DFT results

PBEsol predicts that the Zr adatom on Al/Zr-terminated L12 Al3Zr(100) (ideal cut, lowest-energy termination) (remark: not checked against measurements; uses lower magnetic states in which it wasn't relaxed) has an effective formation energy at 300 °C relative to the stoichiometric bulk crystal of 2.75 eV. RPBE gives the Al adatom on the Al-terminated (100) surface of CsCl-type RhAl (ideal cut, lowest-energy termination) (remark: not checked against measurements; uses lower magnetic states in which it wasn't relaxed; this ideal face wouldn't be stable in equilibrium) an effective formation energy at 300 °C relative to the stoichiometric bulk crystal of 0.15 eV. PBEsol gives the Rh adatom on the Si-terminated RhSi(001) surface (MnP structure) (ideal cut, lowest-energy termination) (remark: not checked against measurements; its lowest form is Si vacancy plus Si adatom plus Rh adatom; may depend on the cell's size; may not be converged with the cell's size; this ideal face wouldn't be stable in equilibrium) an effective formation energy at 300 °C relative to the stoichiometric bulk crystal of 0.28 eV. PBEsol gives interstitial Al in Al2La in Fd-3m (remark: not checked against measurements) an E_f,eff (300 °C, stoichiometric composition) of 3.28 eV. r2SCAN predicts that the Lu adatom on Al/Lu-terminated C15 Al2Lu(110) (ideal cut, lowest-energy termination) (remark: not checked against measurements; its lowest form is Lu on Al's site plus Al adatom; uses lower magnetic states in which it wasn't relaxed; a lower electronic state may exist; this ideal face wouldn't be stable in equilibrium) has an effective formation energy at 300 °C relative to the stoichiometric bulk crystal of 0.47 eV. RPBE predicts that a missing Hf atom in Al1 Hf1 in Cmcm, no. 63 (remark: the same calculation in r2SCAN missed its lab check on diffusion in compounds) has an E_f,eff (300 °C, stoichiometric composition) of 2.69 eV. r2SCAN predicts that the Al vacancy on Al/Nb-terminated D022 Al3Nb(112) (ideal cut) (remark: not checked against measurements; its lowest form is Nb vacancy plus Nb on Al's site; uses lower magnetic states in which it wasn't relaxed) has an effective formation energy at 300 °C relative to the stoichiometric bulk crystal of 1.53 eV. r2SCAN predicts that a native Ti interstitial in titanium disilicide in Cmcm, no. 63 (remark: not checked against measurements; its lowest form is Ti on Si's site plus Si interstitial; uses lower magnetic states in which it wasn't relaxed) has an E_f,eff (300 °C, stoichiometric composition) of 5.86 eV and a pair binding energy (positive = bound) for Ti on Si's site and Si interstitial of 0.76 eV. RPBE gives a native Si interstitial in hafnium disilicide in Cmcm, no. 63 (remark: not checked against measurements) an E_f,eff (300 °C, stoichiometric composition) of 3.30 eV. RPBE gives interstitial Ni in Ni3Si in Pm-3m (remark: not checked against measurements; uses lower magnetic states in which it wasn't relaxed) an E_f,eff (300 °C, stoichiometric composition) of 3.06 eV. PBEsol gives the Ti adatom on Al/Ti-terminated Cmmm Al2Ti(010) (ideal cut, lowest-energy termination, with the a axis shorter than b) (remark: not checked against measurements; its lowest form is Ti on Al's site plus Al adatom; uses lower magnetic states in which it wasn't relaxed) an effective formation energy at 300 °C relative to the stoichiometric bulk crystal of 2.41 eV. RPBE gives a missing Zr atom in Al1 Zr3 in Pm-3m, no. 221 (remark: the same calculation in r2SCAN missed its lab check on diffusion in compounds) an E_f,eff (300 °C, stoichiometric composition) of 1.96 eV. RPBE gives a native Ca interstitial in Al4 Ca1 in I4/mmm, no. 139 (remark: not checked against measurements) an E_f,eff (300 °C, stoichiometric composition) of 3.69 eV. r2SCAN predicts that a native Al interstitial in purple plague in Fm-3m, no. 225 (remark: not checked against measurements) has an E_f,eff (300 °C, stoichiometric composition) of 1.49 eV. r2SCAN predicts that an adatom of titanium on the D022-ordered Al₃Ti(001) surface terminated by aluminum (ideal cut, lowest-energy termination) (remark: not checked against measurements; its lowest form is Ti on Al's site plus Al adatom; uses lower magnetic states in which it wasn't relaxed) has an effective formation energy at 300 °C relative to the stoichiometric bulk crystal of 1.77 eV. r2SCAN gives the Cu adatom on Al-terminated D513 Cu2Al3(0001) (ideal cut) (remark: not checked against measurements; another, rearranged cut of this plane is lower; this ideal face wouldn't be stable in equilibrium) an effective formation energy at 300 °C relative to the stoichiometric bulk crystal of 0.13 eV.